Simulation summary

With HSE06 hybrid DFT, we obtain for monoclinic ordered Mg0.25Zn0.75Se0.125S0.125Te0.75 (space group #8) an average distance between Mg and its 4 nearest neighbours of 2.629 angstrom.

With r2SCAN meta-GGA, we obtain for monoclinic Mg5BeS3Te3 (space group #8) an average distance between Mg and its 4 nearest neighbours of 2.625 angstrom.

With GGA-PBEsol, we obtain for Mg3CdHg4Se8 (space group C2) an average distance between Mg and its 4 nearest neighbours of 2.623 angstrom and an average distance between Cd and its 4 nearest neighbours of 2.665 angstrom.

Calculations on monoclinic Mg3Pb3Cu4In4 (space group #12) with GGA-PBEsol yield an average distance between Mg and its 4 nearest neighbours of 2.819 angstrom and an average distance between Pb and its 4 nearest neighbours of 2.789 angstrom.